First-principles data

WSeS, sheet by Stillinger-Weber (force field) (remark: doubtful: the cell and its end members may not have kept one structure) → ΔE_mix vs. isostructural 2D WSe2 and 2D WS2 11.48 meV atom⁻¹